DFT results

compound & symmetry & case & functional & remark & result \\
\hline
WMoO6 & P21/m & +2.25% biaxial strain in the (001) plane, other dimensions held & DFT (LDA) & - & hole effective mass (harmonic mean over directions) 1.752 m₀ \\
Rb$_2$PtS$_2$ & Immm & - & DFT (r2SCAN) & doubtful & hole effective mass (harmonic mean over directions) 1.467 m₀ \\
PbGe$_3$Si$_2$N$_8$ & Pm & -3.6% uniaxial strain along [010] & GLLB-SC & doubtful & hole effective mass (harmonic mean over directions) 1.513 m₀ \\
ordered Ge$_{0.5}$Sn$_{0.5}$S & P4mm & - & rev-vdW-DF2 & doubtful: the gap is so narrow that the bands may be inverted & hole effective mass (harmonic mean over directions) 0.436 m₀ \\
demicheleite-(Cl) (BiSCl) & Pnma & -4.5% uniaxial strain along [010], other dimensions held & PBEsol+D3(BJ) & - & hole effective mass (harmonic mean over directions) 0.600 m₀ \\
InGaO$_3$ & R3c & -1.5% biaxial strain in the (0001) plane & AM05 & - & hole effective mass (harmonic mean over directions) 1.423 m₀; E(ε) − E(0) 6.052 meV per atom; direction-averaged in-plane stress σ$_{ip}$ (positive for tension) -5.835 GPa \\
PbSn3O4 & Cm & at 2 GPa & rev-vdW-DF2 & - & hole effective mass (harmonic mean over directions) 1.180 m₀ \\
In2ScAlN4 & Cm & -1% uniaxial strain along [100] & r2SCAN+rVV10 & - & hole effective mass (harmonic mean over directions) 1.270 m₀; E(ε) − E(0) 0.816 meV per atom; σ$_{uniaxial}$ (tensile > 0) -1.770 GPa \\